r2SCAN+rVV10 run on initially clean SrO-terminated tetragonal SrTiO₃(001) slab with 14.9 HF per square nanometre adsorbed, simulation cell with a 1.21 nm² cross-section parallel to the surface (remark: a rebuilt layer, which a real surface needn't reach; from a provisional projection) finished: mean F-Ti ICOHP (added F bonded to 2 Sr and 1 Ti, with at least one of those over 0.6 Å above it) = -3.25 eV, mean F-Ti bond order ICOBI (added F bonded to 2 Sr and 1 Ti, with at least one of those over 0.6 Å above it) = 0.38, mean F-Sr ICOHP (added F bonded to 2 Sr and 1 Ti, with at least one of those over 0.6 Å above it) = -0.63 eV, mean F-Sr bond order ICOBI (added F bonded to 2 Sr and 1 Ti, with at least one of those over 0.6 Å above it) = 0.06